Simulation summary

formula & case & functional & remark & energy change on segregation from the lowest-energy site in bulk Mo (negative if energetically favourable) [eV] \\
\hline
W diffusion along the coincidence interface of Mo(110) with Si-terminated 3C-SiC(111) & matched at 6:5 surface cells, rotated by 19.5°, SiC strained by 2.3% and 0.2% & RPBE & the same calculation in r2SCAN missed its lab check; an idealized interface & 0.00 \\
H diffusion along the Σ17 (530)[001] symmetric tilt grain boundary in bcc Mo & - & r2SCAN & this method missed its lab check & -0.79 \\
Ru diffusion along the coincidence interface between Mo (110) and the Ti-terminated (111) face of TiN & matched at 14:13 surface cells, rotated by 0.8°, TiN strained by 0.2% and -2.7% & RPBE & the same calculation in r2SCAN missed its lab check; an idealized interface & -0.59 \\